Calculated properties

Formula	Symmetry	System	Functional	Calculated band gap [eV]	experiment
Na3CaBiSe4	P-43m	-	rSCAN	2.21	-
BaPI	Cc	+2.4% biaxial (010) strain at constant perpendicular cell length	PBE	0.28	-
Pb2Ge2SSeTe2	Pm	-	rev-vdW-DF2	0.00	-
LaRu2BiO6	R32	-	WC	0.00	-
willemite-II silicon nitride	I-43d	-	PBEsol	3.95	Si3N4 (amorphous): band gap 5.0 eV (298 K)
GaAlSe3	Imma	-	PBEsol	0.00	-
SnGeBi4Te8	-	atomically thin sheet	PBE+D3(BJ)	0.16	-
HfPdSi	Pnma	under 15 GPa pressure	PBE0+D3(BJ)-ATM	0.00	-